DFT results

When orthorhombic Ba$_{2}$RhGe in Amm2 is calculated with isotropic Eliashberg theory in PBEsol, the isotropic Eliashberg T$_{c}$ is 2.2 K. When tetragonal LaPd$_{2}$B$_{2}$C in I4/mmm is calculated with isotropic Eliashberg theory in PBEsol, the isotropic Eliashberg T$_{c}$ is 0.9 K. In the lab, LaPd2B2C (I4/mmm) shows a superconducting temperature of 1.8 K (LuNi2B2C type).